Simulation summary

Task: estimate the DFT-HSE06 result for the (010) surface of Ca2AgCu2 intermetallic (space group C2/c) (11.1 Å film) (remark: doubtful: it includes the strain energy of another functional's geometry).
Answer: surface energy per unit area 0.8 J m-2

Task: estimate the DFT-HSE06 result for the copper gallium oxide Cu6GaO8 (space group I4/mmm).
Answer: density of states within about 0.4 eV of the Fermi energy 0.331 states/eV per atom

Q: What does r2SCAN+D3(BJ) give for zinc replacing silver (Zn_{Ag}) (next to 5 Ag and 7 Pt) in Pt7Ag5 intermetallic (space group P2/m) (1 in 10)?
A: The substitution energy is -1.0 eV.

Task: estimate the DFT (LDA) result for the cobalt zirconium germanide Co2ZrGe2 (space group I4/mmm) (remark: doubtful: it includes the strain energy of another functional's geometry).
Answer: ΔH_f -0.6 eV atom⁻¹